Calculated properties

Q: What does RPBE give for the (011) facet of MnP-type palladium monogermanide in Pnma, #62 (slab: large)?
A: The RPBE adsorption energy of H is 0.03 eV, the CO adsorption energy (RPBE) is -0.27 eV and the RPBE adsorption energy of H relative to that of CO is 0.30 eV.

Task: estimate the r2SCAN+rVV10 result for VSbO5 in P21/c, #14.
Answer: formation energy -2.0 eV/atom